crystal, system, method, remark, result
h-BN, "Al-B pair (Al_B–B_N), at the measured lattice, charge -1, spin 1/2, about Cs symmetry, nucleus: N with 3 B at 1.46 to 1.59 Å and 1 Al at 2.05 Å, 2.86 Å from the atom with the most spin", HSE, -, principal ¹⁴N hyperfine value (smallest in size) 1.71 MHz; principal ¹⁴N hyperfine value (middle in size) 1.80 MHz; principal ¹⁴N hyperfine value (largest in size) 2.83 MHz; core-polarization part of the isotropic ¹⁴N hyperfine coupling -0.20 MHz
amorphous form of InGaZnO₄, "In atom (neighbours O at 2.08, 2.11, 2.12, 2.18 and 2.21 Å; nearest metal Ga at 3.05 Å; 4.46 Å from the defect) at an O vacancy holding one H (charge 0; as H on metal; the missing O was bonded to 1 In, 1 Ga and 1 Zn; nearest metals Ga at 1.9 Å, Zn at 1.9 Å, In at 2.5 Å, Ga at 2.6 Å and In at 2.9 Å)", HSE06 on r2SCAN geometries, not checked against measurements; a learned potential made the glass; it may ionize in a larger cell; this method's Ga and In couplings were 30 to 70% too small in two measured radicals; the isotropic part lacks core polarization; this form is never the stable one in HSE06, isotropic ¹¹⁵In hyperfine coupling 92.0 MHz; principal ¹¹⁵In hyperfine value (smallest in size) 89.0 MHz; principal ¹¹⁵In hyperfine value (middle in size) 89.0 MHz; principal ¹¹⁵In hyperfine value (largest in size) 98.0 MHz
"SiMe2(NMe2)2 adsorbed on 4H-SiC(0001), with one H on each top Si atom", "coverage 1.02 per nm², intact", rev-vdW-DF2//r2SCAN+rVV10, not checked against measurements, adsorption energy (negative if bound) -0.41 eV
wet-etch step in which aqueous HF₂⁻ breaks the Ta-O bond of the Ta₂O₅ cluster model TaO(OH)₂-OTaO(OH)₂, "alternative path (not the lowest found) with the incoming ligand adding to the metal first, 3 extra explicit waters, 1 M etchant", r2SCAN-D4/SMD//B3LYP-D4, "this method missed its lab check; the metal has fewer neighbors than in many solids, so may react far more easily than its film; the metal may hold too few waters; ωB97M-V's barriers on metals are below measured ones; forms with a further bridge, which can be much lower, were left out", Gibbs energy barrier at 25 °C (largest rise from the reactants or any minimum reached first) 60.8 kJ/mol